Formula & System & Theory & Remark & C 1s BE (vs. E_vac of the adsorbate-free surface, one-point calibration to experiment) [eV] \\
\hline
Si(100)-(2×1) with every dimer capped by one OH and one H, the OH groups aligned on one side of the row & C atom (in C4H12NSi; bonded to 3 H and C; one of 2 alike) of the adsorbed product of the step O-H* + SiH2(NEt2)2 → O-SiH2(NEt2)* + HNEt2, at a coverage of 0.85/nm² & HSE06 ΔSCF on r²SCAN+rVV10 geometries & its lab check passed, but had no case like this; the surface is metastable, as it has a lower form; the product may have lower forms & 289.74 \\
(101) surface of α-cristobalite SiO₂ with a single-silanol density of 4.9 nm⁻² & C atom (in C12H14O3Y; bonded to H, O, 2 C and Y) of the adsorbed product of the step O-Y(MeCp)2* + O3 → O-Y(MeCp)(MeCpO3)* (earlier: Y(MeCp)3 binds at O-H and loses MeCp as MeCpH), at a coverage of 0.61/nm² & r²SCAN ΔSCF on r²SCAN+rVV10 geometries & its lab check passed, but had no case like this; the product may have lower forms & 291.59 \\